Computed values

Calculations on a neutral titanium vacancy (site 1 of 2) in Ti₃NTe (Cmcm, No. 63) (30-atom supercell) with DFT-r2SCAN yield a mean outward relaxation of the nearest neighbours around the defect of 0.038 Å and a maximum host-atom displacement of 0.114 Å. With DFT-r2SCAN, we obtain for a neutral phosphorus vacancy in Cs₃Ag₃P₂ (R3̄m, No. 166) (32-atom supercell) a mean outward relaxation of the nearest neighbours around the defect of -0.026 Å and a maximum host-atom displacement of 0.355 Å.